Calculated properties

## the reaction H2* → 2 H* on Rh(111) precovered with 11.9 O per nm², 1.01 nm² cell
rev-vdW-DF2 results
H-H distance in the transition state (breaking bond): 1.26 Å
magnitude of the transition state's imaginary frequency (rigid slab): 751 cm-1
net Bader charge on the adsorbate in the transition state: 0.04 e
zero-point correction to the forward barrier: -0.07 eV

## reaction H2* + Cl* → HCl* + H* on Ir(111) precovered with 5.8 I per nm², surface cell area 1.03 nm²
rev-vdW-DF2 results
H-H distance in the transition state (breaking bond): 1.25 Å
H-Cl distance in the transition state (forming bond): 1.43 Å
magnitude of the transition state's imaginary frequency (rigid slab): 133 cm-1
net Bader charge on the adsorbate in the transition state: -0.19 e
zero-point correction to the forward barrier: 0.01 eV